DFT results

Crystal	Symmetry	Case	Functional	Remark	Result
intermediate in the aqueous oxidation of the Si-Si bond of SiH2(OH)-SiH2F (a cluster model of silicon) by peracetic acid	-	3 further explicit waters, etchant at 1 mol/L, multistep oxidation; at this point: with the bond whole	ωB97M-V/SMD//B3LYP-D4	-	WBI(Si–Si_leaving) 0.92; charge of the central Si in Knizia's intrinsic atomic orbital scheme 0.77 e; IAO charge on the leaving Si 0.89 e
gas-phase dissociation Zn(OH)(Me-amd)⁺ → Zn(Me-amd)⁺ + OH	-	Me-amd: N,N'-dimethylacetamidinato	ωB97M-V//ωB97X-D3(BJ)	not checked against measurements	E_diss at 0 K 3.16 eV
CH2NH* fragmentation step giving CH2* + NH* on an Ru(10-15) slab	-	-	harmonic transition-state theory on r²SCAN+rVV10//rev-vdW-DF2	the same calculation in rev-vdW-DF2 missed its lab check on barriers	log10(kf/s⁻¹) at 200 °C 0.7; log10(kf/s⁻¹) at 300 °C 2.8; log10(kf/s⁻¹) at 400 °C 4.4; log10 kb (s⁻¹ per site, unit coverages) at 300 °C -2.5; log10 of the reaction probability per gas-surface collision at 300 °C 0.0
the aqueous cleavage of the Si-Si bond of Si(OH)3-SiH3 (a cluster model of silicon) by NH2O⁻	-	3 further explicit waters, etchant at 1 mol/L, associative path	r²SCAN-D4/SMD//B3LYP-D4	this method missed its lab check; the change with temperature is unreliable; B3LYP-D4 and ωB97M-V disagree, so the saddle may be misplaced	log10 of the Eyring rate constant per bond (s⁻¹) at 80 °C and 1 M etchant 4.9
gas-phase reaction Ti(nBu)Cl3 → TiCl3 + nBu	-	-	ωB97M(2)//PBE0-D3(BJ)	-	BDE_298 217.9 kJ mol⁻¹
bare amorphous InGaZnO4	-	Cl atom (bonded to O and Zn of the surface) of reacted Cl2 (split into Cl (on Zn) and Cl (on O and Zn)), coverage 0.86 per nm²	r²SCAN on r²SCAN+rVV10 geometries	one small patch, and a learned potential made the glass; other products may be lower; less sure, as electrons probably drifted into a level that the hole pulls down	Cl Bader charge (core-hole state, incl. hole charge) 0.44 e; extra electrons in the adsorbate's Bader volumes with the core hole relative to the ground state (overestimate of charge transfer) 0.67
bare α-Al2O3(0001)	-	surface Al atom (bonded to 3 O, and to N of the adsorbate; 0.2 Å above the adsorbate-free surface's top heavy atom) beside intact adsorbed N2, coverage 0.73 per nm²	r²SCAN+rVV10	-	bond distance R(Al–O) 1.70 Å; length of the Al-N bond to the adsorbed species 2.12 Å
CH2CH(CH)O* → CH2CH(C)O* + H* on Mo(111)	-	-	r²SCAN+rVV10//rev-vdW-DF2	not checked against measurements	ΔrE for separately adsorbed species -0.79 eV
the gas-phase ion-pair formation e⁻ + Ru(MeCp) → Ru⁺ + MeCp⁻ + e⁻	-	-	r²SCAN-D4//ωB97X-D3(BJ)	not checked against measurements; an atom's spin-orbit lowering may be too small	thermochemical threshold at 0 K 9.08 eV
gaseous SnH2(NMe2)	-	name: (dimethylamido)dihydridotin	PBE0-D3(BJ)//ωB97X-D3(BJ)	not checked against measurements	vertical IP 7.24 eV; adiabatic IE 6.67 eV; vertical EA 1.12 eV; EA (adiabatic) 1.77 eV; vertical photodetachment energy of the anion 2.49 eV
partially Cl-substituted Si(100)-(2×1):H (one H per dimer atom, 3.4 H nm⁻² exchanged for Cl)	-	1.18 nm² cell	RPBE//r²SCAN+rVV10	r2SCAN+rVV10 missed its lab check on level shifts	surface-modification-induced change in vacuum level relative to the electrostatic potential at the slab center 0.66 eV
Al_5 on clean β-Mo2N(001)	-	unreacted with the surface	PBEsol	the same calculation in r2SCAN+rVV10 missed its lab check	energy of the heaped or upright form less the flat-lying form 1.10 eV
gas-phase reaction ReO3I → ReO3 + I	-	-	a collision-limit estimate on ωB97M-V//PBE0-D3(BJ)	not checked against measurements	log10 of the upper limit to the high-pressure-limit rate constant (s⁻¹) at 200 °C -11.4; log10 of the upper limit to the high-pressure-limit rate constant (s⁻¹) at 300 °C -6.5; log10 of the upper limit to the high-pressure-limit rate constant (s⁻¹) at 400 °C -3.1
SiMe3(OEt) adsorbed on α-cristobalite SiO2(101) with 2.4 OSiMe3 and 2.4 OH per nm²	-	coverage 0.61 per nm², intact	r²SCAN+rVV10	distant slab atoms move, so it may depend on the cell's size; one of several forms of this termination	adsorption-induced deformation energy of the surface 0.34 eV; E_def(adsorbate) 0.05 eV; interaction energy of the deformed adsorbate and surface -1.00 eV; E_ads,nl (nonlocal dispersion part of the adsorption energy) -0.57 eV
monoclinic HfO2	P2_1/c	Co at an interstitial site (Co_i), in the lowest form on its migration path	r2SCAN	a rival form or path lies close; the supercell may bias an open shell's anisotropy; not checked against measurements	minimum principal component of the elastic dipole tensor, charge state +2, Fermi level at the valence band maximum (positive for expansion) 1.0 eV; middle of the three eigenvalues of the elastic dipole P, charge state q = +2, Fermi level pinned at the VBM, P > 0 for expansion 7.5 eV; largest principal value of the elastic dipole tensor in charge state +2 with the Fermi level at the VBM (positive for lattice expansion) 12.1 eV
Si (Fd-3m) substitutionally doped with 1.5×10²¹ cm⁻³ As (3.12 at.%)	-	periodic array of neutral dopants, at the undoped r2SCAN lattice, no spin-orbit coupling	TASK on r²SCAN geometries	the same calculation in HSE06 missed its lab check	calculated doping-induced band gap change between the host-like band edges -0.031 eV
amorphous InGaZnO_x (In/Ga/Zn molar ratio 2/1/1)	-	Ga atom (bonded to 4 O; 2.41 Å from the defect) at interstitial H (charge +1; as a hydroxyl; nearest metals Ga at 2.4 Å, In at 2.5 Å, Zn at 2.6 Å, In at 2.6 Å and Zn at 3.0 Å)	r2SCAN	such values missed their lab check; a learned potential made the glass	⁷¹Ga quadrupolar coupling constant C_Q 10.7 MHz; EFG asymmetry parameter η 0.54
ligand loss from Ir(acac)(CH3C(O)CC(CH3)O)* to give Ir(acac)* and CH3C(O)CC(CH3)O* on Ir(211)	-	acac: acetylacetonate	rev-vdW-DF2	this method missed its lab check	energy barrier for the surface reaction from the adsorbed initial state 0.82 eV
C2F5CH2OH(g) dissociating to CF3CF2CH2(g) and OH(g)	-	parent molecule: 2,2,3,3,3-pentafluoro-1-propanol	PBE0-D3(BJ)//ωB97X-D3(BJ)	not checked against measurements	bond dissociation energy (BDE) at 0 K 3.86 eV
PtAl2	Fm-3m	fluorite-type structure, in tension along [110], other stresses relaxed	r2SCAN	past the first instability in r2SCAN	ΔV/V0 at 20% tensile strain 11.2 %; ΔV/V0 at 21.2% tensile strain 11.6 %; ΔV/V0 at 21.9% tensile strain 11.9 %
IrAl	Pm-3m	P migration by the interstitial mechanism	r2SCAN	not checked against measurements; the real crystal is probably full of vacancies, unlike this ideal one; the small cell strains the interstitial, raising its energy; the small cell strains the saddle, raising its energy	migration barrier for 3D diffusion without ZPE correction 0.63 eV; ZPE-corrected migration barrier for 3D diffusion 0.61 eV
gaseous SiMe3	-	name: trimethylsilyl radical	r²SCAN-D4//ωB97X-D3(BJ)	not checked against measurements	vertical IP 7.34 eV; adiabatic IE 6.29 eV; vertical EA 0.13 eV; vertical photodetachment energy of the anion 1.22 eV
bare MgO(100)	-	reaction SiMe3(NMe2) → SiMe3* + NMe2* (dissociative adsorption), 1.41 nm² cell	ωB97M-V//r²SCAN+rVV10	r2SCAN+rVV10 missed its lab check on barriers; the saddle covers only part of the step	activation energy from the adsorbed state 1.35 eV; transition-state energy relative to the separated reactants 0.40 eV; backward barrier from an intermediate 0.25 eV; ΔE‡_overall, largest rise from any state to a subsequent one 1.35 eV
BaPtSn3	I4mm	r2SCAN structure	PBEsol + Boltzmann transport with a constant mean free path	the same calculation in r2SCAN missed its lab check	295 K ordinary Hall coeff. (low field, B along a, − for electrons, + for holes) 0.911 ×10⁻¹⁰ m³/C; ordinary Hall coefficient R0 in the low-field limit (T = 295 K, H ∥ c, negative for electrons) 6.90 ×10⁻¹⁰ m³/C; low-field ordinary Hall constant at 295 K, averaged over field directions (positive if hole-like) 2.91 ×10⁻¹⁰ m³/C